Computed values

compound  space group  system  functional  remark  computed band gap [eV]
CsCaH3  Pm-3m  -  GW (G0W0@PBE)  -  5.34
AuLi₂P  P6₃/mmc, No. 194  +2.4% biaxial (0001) strain at constant perpendicular cell length  GGA-PBE  -  0.00
Hf₂PbBaO₆  P4/mmm, No. 123  -4.5% biaxial (001) strain at constant perpendicular cell length  HSE06@PBE  -  4.79
beta-germanium nitride  -  under biaxial strain of -1.2% in the (0001) plane  HSE  doubtful: the k-points may have missed a band edge, or a crossing of bands  3.75